Simulation summary

pre-reaction complex of the gas-phase ligand exchange MoBr₄ + BCl₃ → MoBr₃Cl + BBrCl₂, triplet by r2SCAN-D4//ωB97X-D3(BJ) (remark: not checked against measurements) -> enthalpy relative to the separated reactants at 298 K -7.2 kJ/mol
Ti GB diffusion, Σ5 (001) twist boundary in fcc Al by r2SCAN (remark: this method missed its lab check) -> relative stability of substitutional Ti (energy above the lowest-energy Ti state there) 0.00 eV, E(Ti_Al + V_Al pair) − E(most stable Ti state there) 0.54 eV, energy penalty for Ti as an interstitial or interstitialcy relative to its most stable state there 1.22 eV
2H-molybdenum(IV) telluride (P6₃/mmc, no. 194), Mnᵢ defect by r2SCAN+rVV10 -> Bader charge on Mn for defect charge state q = +1 0.88 e, Bader charge on Mn for defect charge state q = 0 0.43 e
bare GaN(10-10), band of the symmetric N-C stretch of CH3 bonded to N (4 modes per cell) at the reacting site after the step Hf(NMe2)4 → Hf(NMe2)3* + NMe2*, 1.0 nm² cell by rev-vdW-DF2 (remark: not checked against measurements; the product may have lower forms) -> surface-normal component of the infrared intensity per cell 50 km/mol
a-InGaZnO₄, O atom (of a hydroxyl; neighbours In at 2.15 Å (which has 5 O), In at 2.20 Å (6 O); H at 0.983 Å; 0.98 Å from the defect) at an O vacancy holding two H (charge 0; as one H on metal and a hydroxyl; the missing O was bonded to 3 In; nearest metals In at 2.0 Å, In at 2.2 Å, In at 2.3 Å, Zn at 3.0 Å and In at 3.2 Å) by LAK ΔSCF on r2SCAN geometries (remark: a learned potential made the glass; includes a lasting rearrangement of the glass) -> ΔBE(O 1s) relative to the O mean in the defect-free film 1.00 eV
bare GeO₂(110) in the rutile structure, ordered monolayer of the amine C8H19N (R-NH2 → RNH2*, R = octyl), 3.74 molecules per nm², 2 per cell by rev-vdW-DF2 (remark: not checked against measurements; sensitive to the slab's thickness) -> grafting energy per molecule from the vapour onto the ungrafted surface (favourable when negative) -2.12 eV, ΔE_rxn per unit area (vs uncoated surface + gas, negative if exothermic) -7.9 eV/nm²
single cobalt adatom at the B-type step edge, with its triangular microfacet, on silver (111) by transition-state theory on PBEsol with r2SCAN+rVV10's prefactor (remark: the same calculation in r2SCAN+rVV10 missed its lab check on barriers; the prefactor is assumed, and may be tenfold off) -> exchange-mediated step-descent rate per path, 25 °C 7.5e+10 s⁻¹
reaction 3 Rh(acac)3(g) + 4 SiH3CH3(g) → Rh3Si4(s) + 9 CH3CCH(g) + 4 CH2CO(g) + 14 CO(g) + 43/2 H2(g), acac: acetylacetonate by ωB97M(2) with measured sublimation enthalpies and rev-vdW-DF2's formation energy of the solid (remark: the same calculation in ωB97M-V missed its lab check) -> ΔHr at 298 K 30.81 eV
AlBr₂Cl on Al-terminated ZrAl₃(110) with the ZrAl₃-type (D0₂₃) structure by detailed balance with unit sticking on r2SCAN+rVV10//rev-vdW-DF2 (remark: the same calculation in rev-vdW-DF2 missed its lab check on binding energies) -> log10 k_des (s⁻¹) at 200 °C -7.6, log10 k_des (s⁻¹) at 300 °C -3.3, log10 k_des (s⁻¹) at 400 °C -0.4
H₃PO₄-mediated hydrolytic Ge–Ge scission of GeH(GeH₃)₂-GeH₃, a cluster model for germanium, in water, 3 further explicit waters, etchant at 1 mol/L, direct path with no adduct by LC-ωPBE-D3(BJ)/SMD//B3LYP-D4 (remark: this method missed its lab check; the change with temperature is unreliable; rough, as its top isn't a saddle; ωB97M-V's barriers for Ge and SiGe are far above those from measured etch rates) -> log10(k_Eyring/s⁻¹) per bond at 80 °C with 1 mol/L etchant -17.9, log10(k_Eyring/s⁻¹) per bond at 160 °C with 1 mol/L etchant -13.8
Si(001)/SiO₂/Hf₀.₅Zr₀.₅O₂ stack, O atom (bonded to 1 Hf at 2.01 Å and 2 Zr at 2.18 to 2.20 Å; 2.7 Å from the defect's centre; 1.9 Å into the amorphous Hf0.5Zr0.5O2 from the SiO2/Hf0.5Zr0.5O2 interface nearest the channel's lower face) at an O vacancy (charge 0; 2.8 Å into the amorphous Hf0.5Zr0.5O2 from the SiO2/Hf0.5Zr0.5O2 interface nearest the channel's lower face) in a stack by HSE06 ΔSCF (remark: atoms' shifts narrowly missed their lab check; one small model of the interface; includes this model's interface dipole) -> O 1s CLS vs. the average BE in the interior of the defect-free a-SiO₂ layer atop the channel -1.86 eV
a-Ga-Zn-O (cation ratio Ga:Zn = 1:5), O atom (bonded to 2 Ga and 1 Zn; 3.95 Å from the defect) at interstitial H (charge +1; as a hydroxyl; nearest metals Zn at 2.3 Å, Zn at 2.3 Å, Zn at 2.4 Å, Zn at 2.6 Å and Zn at 2.9 Å) by r2SCAN (remark: such values missed their lab check; a learned potential made the glass) -> ¹⁷O quadrupole coupling C_Q (eQV_zz/h) 5.97 MHz, η (EFG) 0.61